DFT results

Mg2Pd (101) surface in No. 140, 6.3 Å film by r2SCAN → avg. NN distance r_NN 2.638 Å, slab thickness d between the centres of the outermost atoms 4.689 Å, shortest interatomic contact 2.599 Å
CuFe4NiO8 in C2/m, Mn substituting for Fe (4-fold site), 12.5% Mn by PBEsol+DMFT → largest lasting magnetic moment of any d shell in the paramagnetic regime 4.690 Bohr magnetons, largest unscreened (instantaneous) d-shell local moment 4.721 Bohr magnetons
Ti2Co2Pd in P4/mbm by EAM (force field) → elastic constant C44 72.85 GPa, polycrystalline Poisson's ratio ν (Hill average) 0.378, polycrystalline longitudinal sound velocity 5.044 km s⁻¹, v_t (polycrystal) 2.235 km s⁻¹, θ_D from elastic constants 305.2 K
MoNiSi (010) surface in No. 62, 9.0 Å film by r²SCAN+SOC → calculated band-gap energy 0.0 eV
stannite Cu2CdSiTe4 in I-42m, Sb substituting for Cd, 1 in 4 by PBEsol → calculated energy gap between occupied and unoccupied states 0.000 eV
La2YLuO6 in P21/c, neutral La-on-Y antisite, 40-atom cell, from the pure elements by HSE06 (remark: doubtful: it includes the strain energy of another functional's geometry) → formation energy 1.3 eV
Ni2Pd2Cu in No. 63 by r2SCAN (remark: doubtful: a reported test of magnetic order or of stability may not show what is said of it) → frequency of the highest optical mode at Γ in the computed cell 244.9 cm-1
Pr2O2Te (praseodymium oxytelluride) in No. 139, (101) slab, 3.8 Å film by PBEsol+SOC → density of states within about 0.2 eV of the Fermi energy 2.561 states/eV per atom, maximum local spin moment 1.863 Bohr magnetons, maximum on-site orbital magnetic moment (absolute value) 1.490 Bohr magnetons